Simulation summary

Task: estimate the r2SCAN+rVV10//rev-vdW-DF2 result for CH2C(O)CHC(O)O* → CHC(O)CHC(O)O* + H* on Pt(111) (remark: not checked against measurements).
Answer: ΔE of reaction with adsorbates at infinite separation 0.18 eV

Task: estimate the r2SCAN ΔSCF on r2SCAN+rVV10 geometries result for a surface Hf atom (bonded to 7 O; 1.5 Å below the adsorbate-free surface's top heavy atom) beside reacted Ta(NtBu)(NEt2)3 (turned into C16H40N4Ta (with H from the slab, on O)) on hydroxyl-covered monoclinic HfO2(-111) with OH densities of 2.3 nm⁻² (terminal) and 2.3 nm⁻² (bridging) (θ = 0.57 nm⁻²) (remark: its lab check passed, but had no case like this; other products may be lower; less sure for a transition metal in a compound).
Answer: hafnium 4f7/2 core-electron binding energy shift (ΔCEBE) from the same level in the substrate -0.21 eV, initial-state component of the Hf 4f7/2 binding energy shift with respect to the substrate line -0.25 eV and final-state term of ΔEB(Hf 4f7/2) relative to the substrate peak 0.04 eV

Task: estimate the r2SCAN with half a core hole result for an O atom (neighbours Zn at 1.91 Å (which has 4 O), In at 2.06 Å (5 O), In at 2.14 Å (4 O); 3.15 Å from the defect) at an O vacancy (charge 0; the missing O was bonded to 1 In and 3 Zn; nearest metals In at 1.4 Å, Zn at 1.9 Å, Zn at 2.0 Å, Zn at 2.2 Å and Zn at 3.2 Å) in In-Ga-Zn oxide (amorphous, 2:1:3 metal atomic ratio) (spectrum broadened by 1 eV, photon energies calibrated using the experimental ZnO peak) (remark: not checked against measurements; a learned potential made the glass).
Answer: oxygen K-edge photoabsorption cross section at peak 1 of 5 0.88 Mb, O K-edge absorption cross section at the 2nd of 5 peaks 0.90 Mb, σ_abs at the 3rd of 5 O K-edge peaks 0.91 Mb, photoabsorption cross-section σ at O K-edge peak 4 of 5 0.61 Mb and photoabsorption cross-section σ at O K-edge peak 5 of 5 0.56 Mb

Q: What does r2SCAN+rVV10 give for polar orthorhombic (Pca21) ZrO2 with Ba on 6.25% of the cation sites and compensating vacancies on 3.12% of the O sites ((001) film at -2% biaxial strain, one quasi-random Zr30Ba2O62 cell, uniform polarization reversal with oxygen crossing the cation planes, through Pbcm)?
A: The cell volume per cation at the saddle point is 33.56 Å3 and the theoretical E_gap (at the transition state) is 3.83 eV.